Simulation summary

LDA predicts that a neutral N vacancy defect (Vac$_{N}$) in WRuN (P4/nmm) (24-site supercell) has a density of states within about 0.4 eV of the Fermi level of 0.702 states/eV per atom.
r2SCAN+rVV10 predicts that a 2D sheet of MoSe$_2$ (molybdenum diselenide) has an ionization energy of 5.57 eV.